Simulation summary

Formula  Space group  Theory  Shear modulus [GPa]  E-modulus [GPa]
Mg17Al11Pb  #8  DFT-r2SCAN  24  63